Simulation summary

CoPtTi$_{2}$ (P4/mmm, tetragonal)
functional: DFT (PBE)
V/N: 14.5 Å^3/atom

NbAg$_{3}$S$_{4}$ (P-43m, cubic)
functional: DFT (PBE)
directionally averaged hole effective mass (harmonic mean): 0.807 m₀
Hill shear modulus: 11.64 GPa
Hill-averaged Young's modulus: 29.71 GPa
elastic stiffness constant C$_{11}$: 50.11 GPa
elastic stiffness constant C$_{12}$: 8.24 GPa

In3O4Br (P4/mmm), on the lattice of In3O4Cl
functional: DFT (PBEsol)
average nearest-neighbor distance: 2.278 Å
average Br-site bond length (22 nearest neighbors): 3.572 Å

AlLa$_{3}$P (Pm-3m, cubic)
functional: PET-MAD-S 1.6 (machine-learned potential)
polycrystalline longitudinal sound velocity: 4.212 km s⁻¹
aggregate shear-wave velocity V$_{S}$: 2.391 km s⁻¹
Debye temperature derived from elastic moduli: 244.0 K

Sn$_{3}$STe$_{2}$ (I4/mmm, tetragonal)
functional: AM05
V/N: 28.8 Å^3/atom

Al$_{2}$Ga$_{2}$InAs$_{5}$ (Cm, monoclinic), under biaxial strain of -1% in the (001) plane
functional: r2SCAN meta-GGA
unit-cell edge length a: 13.34 Å
b: 4.028 Å
unit cell dimension c: 9.986 Å
mass density: 4.817 g/cm3
average nearest-neighbor distance: 2.458 Å
minimum first-shell distance around Ga: 2.441 Å

LaSi2TaO8 (I-4m2)
functional: SevenNet-0+D3(BJ) (machine-learned potential)
formation enthalpy: -2.93 eV/atom

TiZr$_{2}$HfO$_{8}$ (P2/m, monoclinic), under biaxial strain of -1% in the (001) plane
functional: PET-OMat-S (machine-learned potential)
V/N: 12.3 Å^3/atom